rev-vdW-DF2 run on atomic O adsorbed on Mo(110) precovered with 1.7 PhEt per nm², 1.75 nm² cell, PhEt: ethylbenzene (remark: the search may have missed a lower arrangement of the layer) finished: total net Bader charge summed over the adsorbate atoms = -1.10 e, work function shift upon adsorption = 0.01 eV, top harmonic vibrational frequency of the adsorbed species = 478 1/cm
HSE06 on r2SCAN geometries run on amorphous indium zinc oxide with an atomic In:Zn ratio of 1:1, In atom (with a share of the trapped electrons; neighbours O at 2.14, 2.17, 2.28, 2.28 and 2.43 Å; nearest metal Zn at 2.78 Å; 1.8 Å from the defect) at an O vacancy (charge 0; the missing O was bonded to 2 In and 1 Zn; nearest metals In at 1.7 Å, Zn at 1.7 Å, In at 1.8 Å, Zn at 3.4 Å and Zn at 3.5 Å) (remark: such values missed their lab check, which had only other elements; a learned potential made the glass) finished: ¹¹⁵In quadrupolar coupling constant C_Q = 229 MHz, electric-field-gradient (EFG) asymmetry η = 0.65
r2SCAN+rVV10 run on atomic O adsorbed on GaN(0001), with three F for every four top Ga atoms, surface coverage 0.95 /nm² (remark: the slab has an unscreened polarization field; a bond of the surface opens) finished: shortest bond from adsorbate O to surface Ga = 1.84 Å, shortest bond from adsorbate O to surface N = 1.53 Å
HISS run on hexagonal lanthana, vacant La site, N↑ − N↓ equivalent to 0 μB at q = -1 and 1 μB at q = -2, higher-lying local minimum at q = -2 (remark: a lower electronic state was found; one charge is never the lowest (negative U); the carrier changes its orbital on the way; one vibration describes it poorly; from an extrapolated curve; such barriers missed their lab check, and real ones can be far lower) finished: classical barrier for electron capture at charge state -1 (configuration-coordinate diagram) = 0.07 eV
HSE06 run on alpha-quartz silicon dioxide (space group #154), Fe substitutional on Si, charge 0, spin 2, about C2 symmetry, nucleus: Si with 4 O at 1.61 to 1.62 Å, 3.13 Å from the atom with the most spin, mean of 2 alike finished: Voronoi spin population of the atom = 0.012 electrons, integrated s spin density inside the atomic PAW sphere = 0.003 electrons, p-orbital spin population in the atom's PAW sphere = 0.006 electrons, d-orbital spin population in the atom's PAW sphere = 0.004 electrons
LAK run on stack of monoclinic HfO2(010) between Mo(110) electrodes with 5.6 more O per nm² (remark: one small model of the interface) finished: ΔN_Bader/A of the electrode (positive for electrons gained) = -7.38 per nm²
rev-vdW-DF2 on r2SCAN+rVV10 geometries run on SiO2 glass with six Si atoms per OH group (represented by Si36O75H6), one Ne atom, one cell's bottleneck, 7 Si/7 O ring, center 2.01 Å from nearest undisplaced glass atom, min. contact Ne–H 2.16 Å (remark: not checked against measurements; the glass is a bond-switching model) finished: permeation activation energy E_P (maximum along the most favorable pathway through the glass, measured from the free gas) = 0.62 eV, migration barrier from the lowest-energy site to the highest saddle point on the most favorable path through the glass = 0.72 eV
r2SCAN + Boltzmann transport with a constant mean free path run on Sn4Li5Na2 (space group #166), r2SCAN lattice parameters and atomic positions (remark: this method missed its lab check; so anisotropic that a polycrystal's value can lie far from the mean; numerically unsure, as it hardly conducts in one direction) finished: n_H(295 K) from the magnitude of the mean Hall coefficient = 2.76 ×10²² cm⁻³
HSE06 run on lanthanum- and gallium-doped Pca2_1 Hf0.5Zr0.5O2 with the two dopants on 3.12% and 3.12% of the cation sites respectively and 1.56% of the O sites vacant for charge compensation, zero external stress, random alloy modelled by one Hf15Zr15LaGaO63 SQS (remark: not checked against measurements) finished: lattice parameter a = 5.259 Å, b = 5.042 Å, unit-cell parameter c = 5.096 Å
RPBE run on rock-salt titanium monocarbide (space group #225), Ga substitutional on Ti (remark: not checked against measurements) finished: one third of the trace of the isotropic elastic dipole tensor, Tr(P)/3 (positive if the defect expands the lattice) = 2.6 eV
RPBE + transition-state theory with r2SCAN vibrations run on Mo3Al8 (space group #12), Al_Mo-V_Mo pair, β = 101° (remark: the same calculation in r2SCAN missed its lab check on diffusion in compounds; a lower path may exist; uses lower magnetic states in which it wasn't relaxed; an unusually large prefactor, for which the harmonic approximation is untested) finished: log₁₀ of the defect's own diffusivity parallel to a (cm²/s, not multiplied by defect concentration) at 300 °C = -43.7
PBE0-D3(BJ)//ωB97X-D3(BJ) run on gas-phase EI fragmentation SOCl2 + e⁻ → [SOCl]⁺ + Cl + 2e⁻ (remark: not checked against measurements) finished: thermochemical onset at 0 K = 11.85 eV
rev-vdW-DF2 run on C2H5 adsorbed on the N/Ti termination of TiN(100) finished: shortest C–Ti bond length between adsorbate and surface = 2.19 Å, maximum C-H bond length within the adsorbate = 1.11 Å, adsorbate C–C bond length = 1.53 Å
HSE06 run on oxygen vacancy (V_O) close to the interface between amorphous SiO2 and amorphous InGaZnO4, interface 2, depth 1.5 Å into a-SiO2, 2 silicon neighbors (remark: one site in one model; the carrier is trapped on other atoms nearby) finished: M_tot (spin) for charge state 0 = 0.00 μB, d(Si–Si), shortest across the vacancy in the 0 charge state = 4.17 Å
HSE06 run on Ga dangling bond back-bonded to three N atoms near the interface of SiO2 on the polar faces of GaN, 0.7 Å into the GaN from interface 1, the Ga face, (0001), of GaN against SiO2, total charge 0, reaction: Ga-H + H′2 → Ga-H′ + HH′ (remark: one path at one site in one model; an end point may not be fully relaxed; not checked against measurements) finished: E(initial) w.r.t. isolated passivated site (q = 0) + gas-phase H2 = 0.56 eV
LDA on r2SCAN geometries run on titanium aluminide (TiAl) (space group #123), shear displacement of 1/2[1-10] across the (111) slip plane, biaxially compressed by 2% in the plane (remark: not checked against measurements) finished: unstable stacking-fault energy, relaxed only along the normal = 935 mJ/m²
B2GP-PLYP-D3(BJ)//ωB97X-D3(BJ) run on dissociative ionization of gaseous SeI by electron impact to form Se⁺ + I + 2 e⁻ (remark: not checked against measurements) finished: thermochemical onset at 0 K = 11.56 eV
RPBE//r2SCAN+rVV10 run on Cu(100) + 8.9 F nm⁻² (terrace), etch step *CuF + *F → CuF2(g) (the Cu is an adatom, and takes F from the terrace), surface unit cell of 1.01 nm² (remark: not checked against measurements) finished: reaction energy excluding product desorption = -0.80 eV
transition-state theory on rev-vdW-DF2//r2SCAN+rVV10 run on β-Si3N4(0001) with a mixed termination of 6.0 NH2 nm⁻² and 6.0 NH nm⁻², etch step (*N)2(*NH)Si(OCH3) + HF(g) + H2O(g) → (*N)2(*NH)SiF + CH3OH(g) + H2O(g) (HF replacing OCH3, with H2O as the proton's relay), 1.50 nm² supercell (remark: r2SCAN+rVV10 missed its lab check on barriers; a lower path may exist) finished: log10(k/s⁻¹) for barrier crossing from the adsorbed state at 25 °C = -16.9, log10(k/s⁻¹) for barrier crossing from the adsorbed state at 250 °C = -4.6, log10(k/s⁻¹) for barrier crossing from the adsorbed state at 600 °C = 1.9
HSE06-D3(BJ)//r2SCAN+rVV10 run on Cu2O(100) with 5.6 bridging OH per nm² (a model of copper's native oxide), reaction C5H7O2* + H2 → Hacac + H* at a full inhibitor layer of acetylacetone (enol) (bound by Hacac + OH* → C5H7O2* + H2O; 2.8 per nm²), 1.43 nm² cell (remark: r2SCAN+rVV10 missed its lab check on layers' densities and losses; a higher saddle may lie on the way) finished: activation barrier from the adsorbed state = 1.00 eV, TS energy relative to separated reactants = 0.95 eV
HISS run on interstitially incorporated O2 molecule in amorphous indium-zinc oxide (In:Zn molar ratio of 5:1), void-adjacent site where it sits as triplet O2 in charge state 0, one O not bonded to any metal, the other bonded to In at 2.46 Å (remark: a learned potential made the glass; not checked against measurements, and a related check on crystals missed; one site in one model) finished: effective U parameter (correlation energy) = 0.77 eV
PBEsol on r2SCAN+rVV10 geometries run on SrTiO3 perovskite with 2 Gd on Sr sites and 1 strontium vacancy per 8 f.u., lowest arrangement found, stress-free, space group Pmm2, pseudocubic axes a ≤ b ≤ c (remark: this method missed its lab check) finished: electronic dielectric constant along a = 6.11, electronic dielectric constant ε_∞ along b = 6.12, ε_∞ (E ∥ c) = 5.26
PBE0-D3(BJ)/SMD//B3LYP-D4 with no outer waters run on the aqueous equilibrium [Zr(OH)4(H2O)2] + CH4N2O ⇌ [Zr(CH4N2O)(OH)4(H2O)] + H2O, ligand, in any protonation state: urea (remark: not checked against measurements, and ωB97M-V/SMD's mean absolute error on binding constants is 8.1 log units) finished: log K value for the reaction at 25 °C = 1.3
PBE0-D3(BJ) run on gas-phase reaction Si(CH3)3(N(CH3)2) → SiH(CH3)3 + CH3NCH2 finished: modulus of the imaginary harmonic frequency of the transition structure = 652 1/cm, length of the breaking C-H bond in the transition state = 1.446 Å, length of the breaking Si-N bond in the transition state = 2.251 Å, silicon-hydrogen distance in the activated complex (bond being formed) = 1.656 Å
ωB97M-V/SMD//B3LYP-D4 with no outer waters run on [MoO2(H2O)4]²⁺ dissolved in water, distorted octahedral, S = 0 finished: highest occupied orbital eigenvalue ε_H = -12.214 eV, LUMO energy level (E_LUMO, potentially a diffuse state) = -1.500 eV, ΔE_solv (continuum model) = -1042.8 kJ mol⁻¹, dipole moment (origin at the center of mass) = 14.64 D
r²SCAN run on amorphous In-Ga-Zn oxide (In:Ga:Zn = 2:1:2), O atom (bonded to 1 In, 1 Ga and 2 Zn; 2.76 Å from the defect) at an O vacancy (charge +2; the missing O was bonded to 2 In and 2 Zn; nearest metals Zn at 1.8 Å, In at 2.3 Å, Zn at 2.9 Å, In at 2.9 Å and Zn at 3.2 Å) (remark: such values missed their lab check; a learned potential made the glass) finished: electric quadrupole coupling constant C_Q of the O-17 nucleus = -2.49 MHz, electric-field-gradient (EFG) asymmetry η = 0.42
HSE06 on r2SCAN geometries run on InGaZnO4 (R3m) with W on 25% of the Ga sites (3.1×10²¹ cm⁻³), crystal with Ga and Zn in separate layers, periodic array of neutral dopants, at the undoped r2SCAN lattice, site symmetry m, no spin-orbit coupling (remark: not checked against measurements; another form is close in energy, and other methods may prefer it; dopant states pin the Fermi level, so the carrier count is an estimate) finished: tungsten character of the conduction band edge = 16 %, conduction band edge spin splitting (minority minus majority) = 0.718 eV
r2SCAN on r2SCAN+rVV10 geometries run on amorphous Si40O40N18C10H14 cell representing SiOCN with 11 at.% H, one NO molecule (remark: not checked against measurements; the glass is a bond-switching model; the search can miss sites where the gas takes an electron or reacts; in some cells the top is approximate, as no saddle converged, or the gas only turns or shifts at the saddle) finished: median permeation activation energy E_P (5 cells, maximum along the most favorable pathway through the glass, measured from the free gas) = 0.66 eV, activation energy for diffusion, from the most stable site to the top of the easiest path through the glass (median of 5 cells) = 0.81 eV
r2SCAN+rVV10 run on SOCl2 adsorbed on bare W(110), coverage 0.88 per nm², reacted: split into S (on W), O (on W) and 2 × Cl (on W), 1 S-O and 2 S-Cl bonds opened finished: Σq_Bader over the original adsorbate atoms = -3.34 e, Δφ upon adsorption = -0.27 eV
r²SCAN run on wurtzite ZnO (space group P63mc), B migration by the interstitial mechanism, path: the lowest for long-range travel within one plane, charge +3 (remark: not checked against measurements) finished: energy barrier to migration with the cell volume changed hydrostatically by -1.5% = 1.187 eV, energy barrier to migration with the cell volume changed hydrostatically by +1.5% = 1.284 eV, migration energy at -2% biaxial strain in the (001) plane = 1.107 eV, migration energy at +2% biaxial strain in the (001) plane = 1.335 eV, lowest migration barrier over all orientations with uniaxial stress along [100] giving -1% strain = 1.221 eV, lowest migration barrier over all orientations with uniaxial stress along [100] giving +1% strain = 1.256 eV
transition-state theory with Eckart tunneling on r2SCAN-D4//ωB97X-D3(BJ) run on gas-phase protolysis Ir(acac)(CO)2 + HCl → IrCl(CO)2 + Hacac, Hacac: acetylacetone (enol), acac: acetylacetonate (remark: the same calculation in ωB97M-V missed its lab check on rates) finished: log10 of the bimolecular rate constant in cm³/(molecule·s) at 100 °C (high-pressure limit) = -22.0, log10 of the bimolecular rate constant in cm³/(molecule·s) at 200 °C (high-pressure limit) = -20.1, log10 of the bimolecular rate constant in cm³/(molecule·s) at 300 °C (high-pressure limit) = -18.8, log10 of the bimolecular rate constant in cm³/(molecule·s) at 400 °C (high-pressure limit) = -17.9
HISS run on three-coordinated Si defect (2 × Si, 1 × O neighbors) near the interface of Si(001) with SiO2, 1.2 Å into the Si from interface 1, total charge 0, reaction: Si• + H2S → Si-SH + H (remark: one path at one site in one model; the bonds that change differ from those named; the released atom ends up bonded, not free; not checked against measurements) finished: transition-state energy relative to the isolated neutral dangling bond and gas-phase H2S = 0.65 eV, final-state energy relative to the isolated neutral dangling bond and gas-phase H2S = -0.65 eV